DFT results

SrBiFeTiO6 (space group R3)
functional: r2SCAN+U
crystal density: 6.65 g/cc
energy above the lowest-energy combination of other phases: 21 meV per atom

ScNi2Si2 (space group I4/mmm)
functional: r²SCAN
crystal density: 5.29 g/cc
energy above the lowest-energy combination of other phases: -36 meV per atom
cohesive energy (E$_{coh}$): 5.34 eV/atom
N(E$_{F}$): 0.68 per eV per atom

Br1 Te1 (space group C2/m)
functional: rev-vdW-DF2
crystal density: 5.24 g/cc
energy above the lowest-energy combination of other phases: 7 meV per atom

La11 O36 V12 (space group P1)
functional: r²SCAN
crystal density: 6.37 g/cc
energy above the lowest-energy combination of other phases: 7 meV per atom
cohesive energy (E$_{coh}$): 6.67 eV/atom

Cl1 I1 Sr1 (space group Pnma)
functional: r2SCAN+rVV10
crystal density: 3.90 g/cc
energy above the lowest-energy combination of other phases: 72 meV per atom
cohesive energy (E$_{coh}$): 3.97 eV/atom
measured: Cl1 I1 Sr1 (phase not stated): density = 4.1 g/cm³ (Eu2+-doped)

LaPd2GeSb (space group P4/nmm)
functional: r²SCAN
crystal density: 8.60 g/cc
energy above the lowest-energy combination of other phases: -28 meV per atom
cohesive energy (E$_{coh}$): 4.67 eV/atom
N(E$_{F}$): 0.38 per eV per atom

Mn7 O12 Sr1 (space group Im-3)
functional: r2SCAN+U
crystal density: 5.39 g/cc
energy above the lowest-energy combination of other phases: -12 meV per atom
N(E$_{F}$): 0.12 per eV per atom

Ba3 O5 V1 (space group I4/mcm)
functional: r2SCAN+U
crystal density: 5.74 g/cc
energy above the lowest-energy combination of other phases: -7 meV per atom

C3 Ta2 Ti1 (space group Immm)
functional: r²SCAN
crystal density: 11.42 g/cc
energy above the lowest-energy combination of other phases: -3 meV per atom
cohesive energy (E$_{coh}$): 8.09 eV/atom
N(E$_{F}$): 0.29 per eV per atom

Cu4 In1 Sc1 (space group F-43m)
functional: r²SCAN
crystal density: 7.97 g/cc
energy above the lowest-energy combination of other phases: -62 meV per atom
cohesive energy (E$_{coh}$): 3.97 eV/atom
N(E$_{F}$): 0.07 per eV per atom

Bi1 O2 (space group C2/c)
functional: r2SCAN+rVV10
crystal density: 9.54 g/cc
energy above the lowest-energy combination of other phases: -13 meV per atom
cohesive energy (E$_{coh}$): 3.92 eV/atom

Co2 Hf3 Si3 (space group Cmcm)
functional: r²SCAN
crystal density: 10.20 g/cc
energy above the lowest-energy combination of other phases: 11 meV per atom
cohesive energy (E$_{coh}$): 6.13 eV/atom
N(E$_{F}$): 0.50 per eV per atom

Cu2 Ge1 Mg1 Te4 (space group I-42m)
functional: r²SCAN
crystal density: 5.36 g/cc
energy above the lowest-energy combination of other phases: 28 meV per atom
cohesive energy (E$_{coh}$): 3.14 eV/atom

LiZnPS4 (space group I-4)
functional: r²SCAN
crystal density: 2.57 g/cc
energy above the lowest-energy combination of other phases: -11 meV per atom
cohesive energy (E$_{coh}$): 3.40 eV/atom

4H-ZnS (space group P63mc)
functional: r²SCAN
crystal density: 4.13 g/cc
energy above the lowest-energy combination of other phases: -598 meV per atom
cohesive energy (E$_{coh}$): 3.19 eV/atom
measured: ZnS (phase not stated): cohesive energy = 3.16 eV per atom; ZnS (wurtzite, P63mc): density = 4088 kg/m³ (298 K)

Bi12 O20 Sn1 (space group I23)
functional: r²SCAN
crystal density: 9.06 g/cc
energy above the lowest-energy combination of other phases: 16 meV per atom
cohesive energy (E$_{coh}$): 3.98 eV/atom